DFT results

ωB97X-D3(BJ) run on abstraction reaction H + Al(N(CH3)2)3 → Al(CH3NCH2)(N(CH3)2)2 + H2 (gas phase) finished: Hirshfeld charge on the Al in the first product = 0.59 e, H-H distance (new bond in the second product) = 0.76 Å, H-H Mayer bond order (new bond in the second product) = 1.00
r2SCAN+rVV10 run on W(110)/wz-Al0.67Sc0.33N(0001)/W(110) heterostructure under short-circuit conditions, 8 cation planes thick, ordered alloy with zigzag chains of the rarer cation, bcc W strained to fit the film, abrupt single-domain model, polarized from bottom to top, with one N moved from the film's outermost layer into the electrode at the top interface, one per 83 Å², neutral cell, planes counted from the interface that the polarization points away from (remark: not checked against measurements) finished: density of states at the Fermi level in cation plane 7 = 0.016 per eV per cation, density of states at the Fermi level in cation plane 8 = 0.071 per eV per cation
hybrid DFT (HSE06) run on hexagonal gallium nitride, Mo at an interstitial site, charge +2, spin 1, about Cs symmetry, nucleus: Ga with 3 N at 1.81 to 2.07 Å, 1 Mo at 2.31 Å and 1 Ga at 2.73 Å, 2.31 Å from the atom with the most spin (remark: the isotropic part lacks core polarization) finished: principal ⁶⁹Ga hyperfine value (smallest in size) = -107 MHz, principal ⁶⁹Ga hyperfine value (middle in size) = -108 MHz, principal ⁶⁹Ga hyperfine value (largest in size) = -112 MHz
r2SCAN on HSE06 geometries run on monoclinic gallium(III) oxide, Li-for-Ga substitution complexed with an Al-for-Ga substitution, charge +1, spin 3/2, on the Ga site with 4 O at a mean 1.84 Å and the Ga site with 6 O at a mean 2.00 Å, about C1 symmetry, nucleus: O with 3 Ga at 1.85 to 2.00 Å, 4.98 Å from the atom with the most spin (remark: the ground state is unsure; in a test radical the isotropic part was over 25% off the all-electron value) finished: isotropic ¹⁷O hyperfine coupling a = -14.2 MHz, axial ¹⁷O hyperfine coupling b (A∥ = a + 2b) = -9.82 MHz
hybrid DFT (HSE06) run on rock salt magnesium oxide, Sc-for-Mg substitution complexed with a Ga-for-Mg substitution, ground-state structure at each charge state q (remark: not checked against measurements) finished: relaxation volume (charge -1, Fermi level at the valence band top) = 19.3 Å³, relaxation volume (charge -1, Fermi level at the conduction band bottom) = 8.9 Å³
B3LYP-D4/C-PCM run on the intermediate in the aqueous oxidation of the Si-Si bond of Si(SiH3)2F-SiH3 (a cluster model of silicon) by peracetic acid with HF, 3 further explicit waters, etchant at 1 mol/L, its parts already together, multistep oxidation; at this point: adduct finished: Si-Si distance (bond to the leaving group) = 2.357 Å, Si-O distance (new bond) = 2.020 Å, angle between the new bond and the bond to the leaving group = 85 degrees
BEEF-vdW on rescaled rev-vdW-DF2 geometries run on substitutional Co at a site 2.3 Å below the Ru(10-11) surface (remark: the same calculation in rev-vdW-DF2 missed its lab check on pure metals; its moment differs between functionals, so its structure may too; a lower magnetic state may have been missed) finished: substitution energy (Co taken from ferromagnetic solid Co, Ru returned to solid Ru) = 0.47 eV
hybrid DFT (HSE06) run on bixbyite yttria, N-for-O substitution complexed with a N-for-O substitution, charge -1, spin 1/2, about C2 symmetry, nucleus: O with 4 Y at 2.28 to 2.32 Å, 4.59 Å from the atom with the most spin, mean of 2 alike (remark: this charge is never the stable one) finished: principal ¹⁷O hyperfine value (smallest in size) = -2.52 MHz, principal ¹⁷O hyperfine value (middle in size) = -2.54 MHz, principal ¹⁷O hyperfine value (largest in size) = -7.01 MHz, core-polarization part of the isotropic ¹⁷O hyperfine coupling = 1.19 MHz